Simulation summary

Crystal & Space group & System & Theory & Remark & As 3d core-electron binding energy shift (ΔCEBE) relative to the pristine lattice [eV] \\
\hline
zinc-blende AsGa & F-43m, cubic & point defect F_As, charge +2, atom: As with 4 Ga at 2.39 to 2.49 Å, 4.7 Å from the defect & HSE06 ΔSCF on r²SCAN geometries & such values missed their lab check; one k-point can split like atoms by about 0.3 eV & 0.58 \\